LDA on r2SCAN+rVV10 geometries predicts that an (100)-oriented 180° domain boundary in polar orthorhombic HfO<sub>2</sub>, space group Pca2_1 (tetragonal mode not reversed, polar layers shifted ½ cell, strain ⊥ P: 0% along a, -1.5% along b) (remark: not checked against measurements; the functionals may have ended in unlike forms of the wall) has a domain-wall energy of 558.2 mJ/m².